DFT results

When solid Li2(C11H25N2Si)2 (C11H25N2Si has SMILES CC(C)[N-][Si](C)(C)CN1CCCCC1) (molecular crystal, SG C2/c, 2 f.u./primitive cell) is calculated with rev-vdW-DF2, the mean bridged Li–Li separation is 2.353 Å, the average lithium–nitrogen bond length is 2.052 Å, the closest intermolecular H···H contact is 2.21 Å, the shortest intermolecular d(C···H) is 2.96 Å and the closest intermolecular C···C contact is 3.59 Å.